Q: What does DFT-PBE give for Nb3SbO10 (Cm) (remark: doubtful: it includes the strain energy of another functional's geometry)?
A: The mixing enthalpy with respect to Cmcm Sb₂O₅ and Cmcm Nb₂O₅ is 15.61 meV per atom.

Q: What does DFT-PBE give for a neutral Ta vacancy in TaNb3P4 (Pmm2) (32-atom cell) (remark: doubtful: the moment doesn't fit the electron count, so bands are partly filled on this k-mesh)?
A: The total magnetic moment per cell is 0.736 μ_B and the largest on-site spin moment is 0.065 μ_B.

Task: estimate the DFT-PBEsol result for MgZn₄S₅(100) (I-4, tetragonal) (film 12.8 angstroms in thickness).
Answer: E_vac − E_CBM 4.42 eV

Q: What does DFT-PBEsol give for NiAs2 (C2/c)?
A: The formation enthalpy is -0.16 eV atom⁻¹.